We ran BLYP on Cd3HgTe4 (P-43m) and found that its volume is 39 Å³/atom. We ran PBE+U on Li2MoNi3O8 (P6_3mc) and found that its volume is 10 Å³/atom.